{"formula": "Y2Ru3Cu", "sg": "R-3m, rhombohedral", "xc": "r²SCAN", "resistivity times mean free path, ρλ (along c) [10⁻¹⁶ Ω m²]": 19.89}
{"formula": "La2NCl", "sg": "R-3m", "xc": "r²SCAN", "remark": "doubtful: two programs disagree under PBEsol", "resistivity times mean free path, ρλ (along c) [10⁻¹⁶ Ω m²]": 187.1}
{"formula": "YCuNiB2C", "sg": "I-4m2, tetragonal", "xc": "r²SCAN", "resistivity times mean free path, ρλ (along c) [10⁻¹⁶ Ω m²]": 15.32}
{"formula": "Ca4SnP", "sg": "P4/mmm, tetragonal", "xc": "r²SCAN", "resistivity times mean free path, ρλ (along c) [10⁻¹⁶ Ω m²]": 27.38}
{"formula": "Cd5Cu", "sg": "P-3m1, trigonal", "case": "at the lattice parameters of Ag5Cu", "xc": "r²SCAN", "resistivity times mean free path, ρλ (along c) [10⁻¹⁶ Ω m²]": 11.80}
{"formula": "LaScAuSi2", "sg": "I-4m2, tetragonal", "xc": "r²SCAN", "resistivity times mean free path, ρλ (along c) [10⁻¹⁶ Ω m²]": 15.18}
{"formula": "MoTaN", "sg": "P4/nmm", "case": "on the lattice of ZrTaN", "xc": "GGA-PBEsol", "resistivity times mean free path, ρλ (along c) [10⁻¹⁶ Ω m²]": 14.06}
{"formula": "MgAgZn2", "sg": "P4/mmm, tetragonal", "xc": "r²SCAN", "resistivity times mean free path, ρλ (along c) [10⁻¹⁶ Ω m²]": 9.074}
{"formula": "Ti4AuZn", "sg": "P4/mmm, tetragonal", "case": "at the lattice parameters of Ti4NiZn", "xc": "r²SCAN", "resistivity times mean free path, ρλ (along c) [10⁻¹⁶ Ω m²]": 21.14}
{"formula": "SrAuSn", "sg": "P63/mmc, hexagonal", "xc": "r²SCAN", "resistivity times mean free path, ρλ (along c) [10⁻¹⁶ Ω m²]": 10.46}
{"formula": "NbRuCu", "sg": "P63/mmc", "case": "on the lattice of NbRuIr", "xc": "r²SCAN", "resistivity times mean free path, ρλ (along c) [10⁻¹⁶ Ω m²]": 12.31}
{"formula": "ordered Al0.5Ga0.5", "sg": "R-3m, rhombohedral", "xc": "GGA-PBEsol", "remark": "doubtful", "resistivity times mean free path, ρλ (along c) [10⁻¹⁶ Ω m²]": 4.860}
{"formula": "PtAl3", "sg": "P-3m1, trigonal", "xc": "SG4", "resistivity times mean free path, ρλ (along c) [10⁻¹⁶ Ω m²]": 9.745}
{"formula": "AlTiTa", "sg": "P4/nmm, tetragonal", "case": "at the lattice parameters of MgTiTa", "xc": "GGA-PBEsol", "resistivity times mean free path, ρλ (along c) [10⁻¹⁶ Ω m²]": 28.60}
{"formula": "Ta3Nb2Au", "sg": "P4/mmm, tetragonal", "xc": "r²SCAN", "resistivity times mean free path, ρλ (along c) [10⁻¹⁶ Ω m²]": 14.72}
{"formula": "Hf3NbPd2", "sg": "P4mm, tetragonal", "xc": "r²SCAN", "resistivity times mean free path, ρλ (along c) [10⁻¹⁶ Ω m²]": 21.89}